* theta-Al₂O₃, shear strain of +1.12% between the [001] and [010] directions: DFT-PBE avg. NN distance rNN 1.802 Å, min. O–1NN distance 1.771 Å, largest O–ligand distance in the first coordination shell 2.036 Å
* SrLa₂ZrO₆ (space group P2₁/c, monoclinic), fixed BaLa₂ZrO₆ cell: DFT-PBEsol avg. NN distance rNN 2.231 Å, average Sr-site bond length (4 nearest neighbors) 2.432 Å
* Nb₂CGe (space group P6₃/mmc, hexagonal), fixed Nb₂CSn cell: DFT-r2SCAN avg. NN distance rNN 2.409 Å, average Ge-site bond length (12 nearest neighbors) 3.099 Å
* Pt₆PbSi₂ (space group P6̄, hexagonal), fixed Pt₆GeSi₂ cell: DFT-r2SCAN avg. NN distance rNN 2.472 Å, average Pb-site bond length (3 nearest neighbors) 2.596 Å
* TiSe₂, atomically thin sheet, fixed HfSe₂ cell: DFT-PBEsol avg. NN distance rNN 2.584 Å, height difference Δz between the highest and lowest atoms 2.892 Å, average Ti-site bond length (6 nearest neighbors) 2.584 Å
* HfZr₃O₈ (space group Immm, orthorhombic), fixed HfNb₃O₈ cell: DFT-PBE avg. NN distance rNN 2.054 Å, average Zr-site bond length (6 nearest neighbors) 2.070 Å
* GeSi₅C₆ (space group P3m1, trigonal), fixed SnSi₅C₆ cell: DFT-PBE avg. NN distance rNN 1.941 Å, average Ge-site bond length (4 nearest neighbors) 1.993 Å
* ZrTiSn₂Se₈ (space group P2/m, monoclinic), fixed ZrTiSn₂S₈ cell: PBE+D3(BJ) avg. NN distance rNN 2.597 Å, average Se-site bond length (3 nearest neighbors) 2.630 Å
* Mo₃ReS₈ (space group P6̄m2, hexagonal), -4.5% axial strain along [11̄00] at fixed cross-section: PBE+D3(BJ) avg. NN distance rNN 2.370 Å, min. S–1NN distance 2.364 Å, largest S–ligand distance in the first coordination shell 2.408 Å
* TlHF₂ (space group P4/mmm, tetragonal), fixed InHF₂ cell: DFT-PBE avg. NN distance rNN 1.994 Å, average Tl-site bond length (2 nearest neighbors) 1.852 Å
* CdHgZn₃Te₅ (space group Cm, monoclinic), +3% axial strain along [001] at fixed cross-section: DFT-PBEsol avg. NN distance rNN 2.692 Å, min. Hg–1NN distance 2.830 Å, largest Hg–ligand distance in the first coordination shell 2.836 Å
* Rh6PtNi (space group P-6m2), on the lattice of Co6PtNi: DFT-PBEsol avg. NN distance rNN 2.483 Å, average Rh-site bond length (12 nearest neighbors) 2.504 Å